Al2STe2 in Imm2 by DFT-LDA → formation energy from the elements -0.61 eV per atom